{"compound": "amorphous Si3N4 surface with 4.3 NH2 nm⁻² and 4.3 NH nm⁻²", "system": "reaction [C5H7O2]* + Mo(CO)6 → [C5H7O2]Mo(CO)5* + CO at a full inhibitor layer of acetylacetone (enol) (bound by Hacac + NH2* → C5H7O2* + NH3; 3.4 per nm²), less one molecule per cell,, 1.16 nm² cell, gas at 10 Pa", "method": "transition-state theory on optB88-vdW//r2SCAN+rVV10", "remark": "not checked against measurements; an unconfirmed saddle; its edge-sharing tetrahedra may be unusually reactive; one patch of a glass that a learned potential made; the slab has a lower form; with estimated vibrations", "Arrhenius activation energy for reaction from the adsorbed state (250 °C) [eV]": 1.22, "log10 of the forward rate constant from the adsorbed state (s⁻¹) at 250 °C": 0.8, "log10 kr (reverse reaction, kr in s⁻¹) at 250 °C": 5.7, "base-10 logarithm of the reactive sticking coefficient, 250 °C": -8.2}
{"compound": "Ta at the coincidence interface of Rh(111) with O-terminated α-quartz SiO2(0001)", "system": "one solute atom per 0.81 nm², matched at 13:4 surface cells, rotated by 13.9°, SiO2 strained by -1.5% and -1.5%", "method": "r2SCAN", "remark": "not checked against measurements; an idealized interface, with no sites tried inside the SiO2", "solute segregation energy to the lowest-energy site from a substitutional site in bulk Rh (negative if bound) [eV]": -1.88}
{"compound": "pristine W(110)", "system": "reaction WCl5 → WCl4* + Cl* at a full inhibitor layer of aniline (bound by aniline → C6H6N* + ½ H2; 2.0 per nm²), less one molecule per cell,, 1.48 nm² cell, gas at 10 Pa", "method": "transition-state theory on rev-vdW-DF2//r2SCAN+rVV10", "remark": "not checked against measurements; with estimated vibrations", "log10 of the forward rate constant from the adsorbed state (s⁻¹) at 400 °C": 11.1}
{"compound": "amorphous SiO2 with a surface OH density of 4.1 nm⁻²", "system": "band of the O-H stretch of weakly hydrogen-bonded OH bonded to Si (one mode per cell) at the reacting site after the step O-H* + SiCl4 → O-SiCl3* + HCl, 1.5 nm² cell", "method": "PBEsol", "remark": "not checked against measurements; one small patch, and a learned potential made the glass; the product may have lower forms; rough, from few k-points", "absolute IR intensity A per cell (E ∥ surface, both directions summed) [km/mol]": 1000}
{"compound": "isolated neutral Mg–Bi atom pair", "system": "lowest electronic state found, positive if the Bi end is positive", "method": "scalar-relativistic r2SCAN", "dipole moment with the atoms 1.2 Å apart [D]": -1.33, "dipole moment with the atoms 1.3 Å apart [D]": -1.64, "dipole moment with the atoms 1.4 Å apart [D]": -1.95, "dipole moment with the atoms 1.5 Å apart [D]": -1.31, "dipole moment with the atoms 1.6 Å apart [D]": -1.75, "dipole moment with the atoms 1.8 Å apart [D]": -2.61}
{"compound": "one Nb atom on free-standing monolayer 1H-WSe2 with two Se vacancies, one in each face and as close as they can be", "method": "HSE06+rVV10 on r2SCAN+rVV10 geometries", "remark": "the same calculation in r2SCAN+rVV10 missed its lab check", "binding energy at the global-minimum site with respect to the free atom, positive if bound [eV]": 5.26, "saddle-point energy for passing through, measured from the free-atom limit [eV]": -3.29, "most favourable site energy, adatom on the perfect sheet taken as zero [eV]": -3.50, "energy difference between the penetration transition state and an adatom on the pristine sheet, positive if the transition state is higher [eV]": -1.52}
{"compound": "amorphous indium gallium oxide with an atomic In:Ga ratio of 1:1", "system": "Ga atom (bonded to 4 O; 3.34 Å from the defect) at interstitial H (charge -1; as a hydroxyl; nearest metals Ga at 2.6 Å, In at 2.6 Å, In at 2.6 Å, In at 2.7 Å and In at 3.2 Å)", "method": "LAK on r2SCAN geometries", "remark": "such values missed their lab check; a learned potential made the glass; it may ionize in a larger cell; metals trap two of the electrons, and in HSE06 such forms are almost never as stable as charge +1", "⁷¹Ga QCC (C_Q) [MHz]": -20.5}
{"compound": "Ir", "space_group": "Fm-3m", "system": "surface step with line direction [010] on the (100) plane, unreconstructed, one layer high, from the vicinal (701) surface with terraces 13.4 Å wide", "method": "PBEsol", "remark": "the same calculation in r2SCAN+rVV10 missed its lab check", "step energy per repeat unit along the edge [meV]": 535, "formation energy per unit length of step edge [meV/Å]": 139.5}
{"compound": "MoCl5 adsorbed on the bare (111) facet of Cu", "system": "coverage 1.14 per nm², intact", "method": "rev-vdW-DF2", "remark": "the same calculation in r2SCAN+rVV10 missed its lab check", "E_slab+ads − E_slab − E_ads,free [eV]": -2.76}
{"compound": "wurtzite AlN co-doped with Zn (25% of cation sites) and Zr (25% of cation sites)", "system": "stress-free, one quasi-random Al24Zn12Zr12N48 cell, single domain", "method": "PBEsol", "remark": "not checked against measurements", "e33 piezoelectric coefficient [C m⁻²]": 2.88, "e31 piezoelectric coefficient [C m⁻²]": -0.60, "e15 piezoelectric coefficient [C m⁻²]": -0.31, "clamped-film piezoelectric coefficient e31,f [C m⁻²]": -2.46}
{"compound": "clean (100)-oriented TiN surface", "system": "reaction BuNH2 → C4H10N* + H* (by C-H scission, on the surface's metal atoms; BuNH2 = butylamine), 1.16 nm² cell, gas at 10 Pa", "method": "transition-state theory on rev-vdW-DF2//r2SCAN+rVV10", "remark": "this method missed its lab check on sticking probabilities", "Arrhenius activation energy for reaction from the adsorbed state (250 °C) [eV]": 1.61, "log10 of the forward rate constant from the adsorbed state (s⁻¹) at 250 °C": -3.2, "log10 kr (reverse reaction, kr in s⁻¹) at 250 °C": 4.5, "base-10 logarithm of the reactive sticking coefficient, 250 °C": -10.7}
{"compound": "zinc-blende SiGe", "system": "Si vacancy adjacent to interstitial F, an ordered alloy, net spin 2 μB at charge -1 and 1 μB at charge -2", "method": "HISS", "remark": "the same atoms are lower as another defect; the spin is unsure; such values missed their lab check", "vertical photoionization energy for electron emission from charge state -2 [eV]": 0.23, "vertical PL energy, valence band hole captured by the defect at q = -2 [eV]": 1.12}